Simulation summary

At the r2SCAN+rVV10 level, As2S2Te in R3m (on the lattice of Sb2S2Te) shows a wavenumber of the lowest-lying optical phonon at the Brillouin zone centre (negative if imaginary) of -143.6 1/cm.
At the PBEsol level, ordered CaS0.75Se0.25 in P4/mmm shows a wavenumber of the lowest-lying optical phonon at the Brillouin zone centre (negative if imaginary) of 73.32 1/cm, an average electronic part of the relative permittivity of 5.369, an isotropically averaged refractive index n(λ → ∞) of 2.317 and an optical anisotropy Δn (ne − no) of -0.004.
According to MACE-MPA-0 (machine-learned potential), pyrochlore Lu2V2O7 (at 12 GPa) has a wavenumber of the lowest-lying optical phonon at the Brillouin zone centre (negative if imaginary) of 72.97 1/cm.
At the HSE06 level, CsCl-type RhIn in Pm-3m (-1.6% biaxial strain in the (110) plane) shows a wavenumber of the lowest-lying optical phonon at the Brillouin zone centre (negative if imaginary) of 166.2 1/cm.
According to PBEsol, Y2Ru2Zn in Immm (+3.6% shear strain between [010] and [100]) has a wavenumber of the lowest-lying optical phonon at the Brillouin zone centre (negative if imaginary) of 111.3 1/cm.
At the PBEsol level, GaAl2B2N5 in Cm (+1.8% shear strain between [001] and [010]) shows a wavenumber of the lowest-lying optical phonon at the Brillouin zone centre (negative if imaginary) of 173.6 1/cm.
At the HSE06+D3 level, AgHS in Aem2 (-0.75% biaxial strain in the (100) plane) shows a wavenumber of the lowest-lying optical phonon at the Brillouin zone centre (negative if imaginary) of 51.18 1/cm.
At the r2SCAN+D3(BJ) level, WMo2S4Te2 in Cm shows a wavenumber of the lowest-lying optical phonon at the Brillouin zone centre (negative if imaginary) of 90.60 1/cm, an average electronic part of the relative permittivity of 13.04 and an isotropically averaged refractive index n(λ → ∞) of 3.612.
At the r2SCAN level, Ag2UO4 in I4/mmm shows a wavenumber of the lowest-lying optical phonon at the Brillouin zone centre (negative if imaginary) of 40.70 1/cm, an average electronic part of the relative permittivity of 5.450 and an isotropically averaged refractive index n(λ → ∞) of 2.335.
At the MACE-MPA-0 (machine-learned potential) level, AlNbO4 in I41md (+2.25% shear strain between [001] and [100]) shows a wavenumber of the lowest-lying optical phonon at the Brillouin zone centre (negative if imaginary) of 114.9 1/cm.
At the HSEsol level, MgYZn2Pb in I-4m2 shows a wavenumber of the lowest-lying optical phonon at the Brillouin zone centre (negative if imaginary) of 71.29 1/cm.
According to PBEsol, LaRh2Si2N in I4/mmm (+4.5% biaxial strain in the (100) plane, other dimensions held) has a wavenumber of the lowest-lying optical phonon at the Brillouin zone centre (negative if imaginary) of 76.62 1/cm.
According to LDA, t-hafnia (+5.4% shear strain between [001] and [110]) has a wavenumber of the lowest-lying optical phonon at the Brillouin zone centre (negative if imaginary) of 104.8 1/cm.
According to PBEsol, Cd2HgZn3Se6 in P3m1 has a wavenumber of the lowest-lying optical phonon at the Brillouin zone centre (negative if imaginary) of 19.86 1/cm.
At the PET-OMAD-S (machine-learned potential) level, HfNi5 in Cmmm (+3% biaxial strain in the (100) plane) shows a wavenumber of the lowest-lying optical phonon at the Brillouin zone centre (negative if imaginary) of 117.3 1/cm.
At the PET-OMAD-S (machine-learned potential) level, Sn2GeSi in R3m shows a wavenumber of the lowest-lying optical phonon at the Brillouin zone centre (negative if imaginary) of 29.50 1/cm.
According to PBEsol, MoCu3Zn2 in P4/mmm has a wavenumber of the lowest-lying optical phonon at the Brillouin zone centre (negative if imaginary) of 91.32 1/cm, a basal-plane ρe-ph at 300 K of 8.750 μΩ cm, a c-axis ρe-ph at 300 K of 17.38 μΩ cm, an EPC constant λ of 0.487 and a mean free path of electrons at 300 K of 9.825 nm.
At the r2SCAN level, Pd6CuAu2Zn3 in Cmmm (at 20 GPa) shows a wavenumber of the lowest-lying optical phonon at the Brillouin zone centre (negative if imaginary) of 89.60 1/cm.
At the LDA level, CsSrP in P4/nmm shows a wavenumber of the lowest-lying optical phonon at the Brillouin zone centre (negative if imaginary) of 36.49 1/cm.
According to SG4, ordered MgS0.8Te0.2 in I-4m2 (+1% biaxial strain in the (001) plane) has a wavenumber of the lowest-lying optical phonon at the Brillouin zone centre (negative if imaginary) of 46.96 1/cm, an average electronic part of the relative permittivity of 4.585, an isotropically averaged refractive index n(λ → ∞) of 2.141 and an optical anisotropy Δn (ne − no) of -0.002.
At the rVV10 level, monoclinic arsenic tritelluride (+1% biaxial strain in the (001) plane) shows a wavenumber of the lowest-lying optical phonon at the Brillouin zone centre (negative if imaginary) of 38.89 1/cm.
According to PBEsol, VGa in Cmcm (-1.5% biaxial strain in the (001) plane) has a wavenumber of the lowest-lying optical phonon at the Brillouin zone centre (negative if imaginary) of 57.21 1/cm.
According to PBEsol, ordered HgS0.6Te0.4 in I-4m2 has a wavenumber of the lowest-lying optical phonon at the Brillouin zone centre (negative if imaginary) of 10.62 1/cm, a direction-averaged lattice contribution to the thermal conductivity at 300 K of 0.580 W m-1 K-1, a basal-plane (⊥ c) lattice thermal conductivity at T = 300 K of 0.618 W m-1 K-1 and a lattice thermal conductivity (κxx + κyy + κzz)/3 at 300 K with one isotope per element of 0.581 W m-1 K-1.
According to r2SCAN, Na2AgAuSe2 in P-6m2 (on the lattice of Na2AgAuTe2) has a wavenumber of the lowest-lying optical phonon at the Brillouin zone centre (negative if imaginary) of -80.54 1/cm.
According to PBEsol, L12 Fe3Ga in Pm-3m (+1% biaxial strain in the (001) plane) has a wavenumber of the lowest-lying optical phonon at the Brillouin zone centre (negative if imaginary) of 188.2 1/cm.
At the HSEsol level, CaRu2Sb2 in I4/mmm shows a wavenumber of the lowest-lying optical phonon at the Brillouin zone centre (negative if imaginary) of 115.0 1/cm.
At the EAM (force field) level, Ti2Co2Al in Immm (remark: doubtful: it relaxed to a cell whose proportions differ from the given one's by over 8%) shows a wavenumber of the lowest-lying optical phonon at the Brillouin zone centre (negative if imaginary) of -69.83 1/cm.
According to PBEsol, InAl3As2Sb2 in R3m (at 3 GPa) has a wavenumber of the lowest-lying optical phonon at the Brillouin zone centre (negative if imaginary) of 36.20 1/cm.
At the HSE06 level, Y2Ga in I4/mmm shows a wavenumber of the lowest-lying optical phonon at the Brillouin zone centre (negative if imaginary) of 101.8 1/cm.
At the r2SCAN level, CaRhO6Br in P312 (on the lattice of CaRhO6I) shows a wavenumber of the lowest-lying optical phonon at the Brillouin zone centre (negative if imaginary) of 173.6 1/cm.
At the r2SCAN level, Sc6WO12 in R-3 (+3.6% shear strain between [1-100] and [0001]) shows a wavenumber of the lowest-lying optical phonon at the Brillouin zone centre (negative if imaginary) of 128.6 1/cm.
According to PBEsol, ordered Cd0.4Zn0.6O in Imm2 has a wavenumber of the lowest-lying optical phonon at the Brillouin zone centre (negative if imaginary) of 49.12 1/cm, a direction-averaged lattice contribution to the thermal conductivity at 300 K of 11.32 W m-1 K-1 and a lattice thermal conductivity (κxx + κyy + κzz)/3 at 300 K with one isotope per element of 11.83 W m-1 K-1.